r²SCAN gives a (110)-oriented monoclinic AgSrO2 surface [C2/m, no. 12] (slab thickness = 8.6 Å) a mean distance to the closest neighbouring atom of 2.134 angstrom, a film thickness measured between the outermost atomic centers of 7.598 angstrom and a minimum interatomic distance of 1.962 angstrom.
GGA-PBEsol gives a (11-20)-oriented rhombohedral CrTi3N4 surface [R-3m, no. 166] (slab thickness = 7.4 Å) (remark: doubtful) a mean distance to the closest neighbouring atom of 1.987 angstrom, a film thickness measured between the outermost atomic centers of 5.924 angstrom and a minimum interatomic distance of 1.891 angstrom.
r²SCAN gives a (100)-oriented tetragonal Mn2Sc2CSi2 surface [I4/mmm, no. 139] (slab thickness = 3.8 Å) a mean distance to the closest neighbouring atom of 2.242 angstrom, a film thickness measured between the outermost atomic centers of 2.455 angstrom and a minimum interatomic distance of 1.934 angstrom.
r²SCAN predicts that the (100) surface of ZrIrP [Pnma] (16.2 Å film) has a mean distance to the closest neighbouring atom of 2.483 angstrom, a film thickness measured between the outermost atomic centers of 15.86 angstrom and a minimum interatomic distance of 2.288 angstrom.
HSE predicts that a (100)-oriented tetragonal Ba4SbTe2Br surface [I4/mmm, no. 139] (slab thickness = 13.8 Å) has a mean distance to the closest neighbouring atom of 3.407 angstrom, a film thickness measured between the outermost atomic centers of 10.65 angstrom and a minimum interatomic distance of 3.324 angstrom.
r²SCAN gives a (10-10)-oriented trigonal PtB surface [P-3m1, no. 164] (slab thickness = 10.6 Å) a mean distance to the closest neighbouring atom of 2.029 angstrom, a film thickness measured between the outermost atomic centers of 8.607 angstrom and a minimum interatomic distance of 1.893 angstrom.
r²SCAN gives the (10-10) surface of TiNiGa [P-62m] (11.6 Å film) a mean distance to the closest neighbouring atom of 2.459 angstrom, a film thickness measured between the outermost atomic centers of 10.11 angstrom and a minimum interatomic distance of 2.407 angstrom.
GGA-PBEsol predicts that a (110)-oriented orthorhombic Sn2In3Au3 surface [Pmm2, no. 25] (slab thickness = 9.5 Å) has a mean distance to the closest neighbouring atom of 2.939 angstrom, a film thickness measured between the outermost atomic centers of 7.823 angstrom and a minimum interatomic distance of 2.769 angstrom.
r2SCAN+D3(BJ) predicts that a freestanding sheet of monoclinic SnPdSe4 [P2/m, no. 10] (number of layers: 1) has a mean distance to the closest neighbouring atom of 2.552 angstrom, a vertical distance between the top and bottom atoms of 3.024 angstrom, a unit-cell edge length a of 3.754 angstrom and a lattice constant b of 6.457 angstrom.
r²SCAN gives the (100) surface of BaPt2GeBi [P21/m] (9.5 Å film) a mean distance to the closest neighbouring atom of 2.674 angstrom, a film thickness measured between the outermost atomic centers of 7.801 angstrom and a minimum interatomic distance of 2.419 angstrom.
r²SCAN gives a (100)-oriented tetragonal AlInSr6 surface [I4/mmm, no. 139] (slab thickness = 8.6 Å) a mean distance to the closest neighbouring atom of 3.623 angstrom, a film thickness measured between the outermost atomic centers of 6.052 angstrom and a minimum interatomic distance of 3.390 angstrom.
GGA-PBEsol predicts that a (100)-oriented orthorhombic Mn3Si surface [Pmmn, no. 59] (slab thickness = 10.2 Å) (remark: doubtful) has a mean distance to the closest neighbouring atom of 2.402 angstrom, a film thickness measured between the outermost atomic centers of 8.479 angstrom and a minimum interatomic distance of 2.344 angstrom.
GGA-PBEsol gives a (100)-oriented monoclinic HgGeSe surface [P21/m, no. 11] (slab thickness = 11.8 Å) a mean distance to the closest neighbouring atom of 2.692 angstrom, a film thickness measured between the outermost atomic centers of 10.81 angstrom and a minimum interatomic distance of 2.553 angstrom.
r²SCAN gives a (100)-oriented tetragonal Ni2SrSb2 surface [P4/nmm, no. 129] (slab thickness = 4.5 Å) a mean distance to the closest neighbouring atom of 2.585 angstrom, a film thickness measured between the outermost atomic centers of 2.773 angstrom and a minimum interatomic distance of 2.473 angstrom.
r²SCAN gives a (11-20)-oriented rhombohedral Ga2In2PSb3 surface [R-3m, no. 166] (slab thickness = 7.9 Å) a mean distance to the closest neighbouring atom of 2.665 angstrom, a film thickness measured between the outermost atomic centers of 8.452 angstrom and a minimum interatomic distance of 2.622 angstrom.
GGA-PBEsol gives a (001)-oriented tetragonal NiCo2 surface [I41/amd, no. 141] (slab thickness = 10.3 Å) a mean distance to the closest neighbouring atom of 2.408 angstrom, a film thickness measured between the outermost atomic centers of 8.509 angstrom and a minimum interatomic distance of 2.390 angstrom.
HSE gives the (010) surface of InAl4As3Sb2 [Imm2] (8.4 Å film) a mean distance to the closest neighbouring atom of 2.527 angstrom, a film thickness measured between the outermost atomic centers of 7.128 angstrom and a minimum interatomic distance of 2.422 angstrom.
r²SCAN predicts that a (100)-oriented orthorhombic Hf2N2Se surface [Immm, no. 71] (slab thickness = 3.6 Å) has a mean distance to the closest neighbouring atom of 2.080 angstrom, a film thickness measured between the outermost atomic centers of 2.783 angstrom and a minimum interatomic distance of 1.966 angstrom.
r²SCAN gives the (010) surface of Sr2IrAuIn4 [Amm2] (6.7 Å film) a mean distance to the closest neighbouring atom of 2.831 angstrom, a film thickness measured between the outermost atomic centers of 4.857 angstrom and a minimum interatomic distance of 2.687 angstrom.
r²SCAN gives the (11-20) surface of La2NiZnO6 [R-3] (11.0 Å film) a mean distance to the closest neighbouring atom of 1.980 angstrom, a film thickness measured between the outermost atomic centers of 10.25 angstrom and a minimum interatomic distance of 1.791 angstrom.
GGA-PBEsol gives a (100)-oriented tetragonal MoGaO4F surface [P4/nmm, no. 129] (slab thickness = 10.2 Å) a mean distance to the closest neighbouring atom of 1.804 angstrom, a film thickness measured between the outermost atomic centers of 9.533 angstrom and a minimum interatomic distance of 1.685 angstrom.
r2SCAN+rVV10 predicts that a freestanding sheet of triclinic PdSeICl [P-1, no. 2] (number of layers: 1) has a mean distance to the closest neighbouring atom of 2.446 angstrom, a vertical distance between the top and bottom atoms of 6.959 angstrom, a unit-cell edge length a of 4.114 angstrom and a lattice constant b of 6.412 angstrom.
HSE gives a (010)-oriented monoclinic Zn3CdS2Se2 surface [Cm, no. 8] (slab thickness = 4.0 Å) a mean distance to the closest neighbouring atom of 2.321 angstrom, a film thickness measured between the outermost atomic centers of 2.796 angstrom and a minimum interatomic distance of 2.253 angstrom.
r²SCAN gives a (001)-oriented tetragonal NbTa4 surface [I4/m, no. 87] (slab thickness = 6.6 Å) a mean distance to the closest neighbouring atom of 2.757 angstrom, a film thickness measured between the outermost atomic centers of 4.856 angstrom and a minimum interatomic distance of 2.744 angstrom.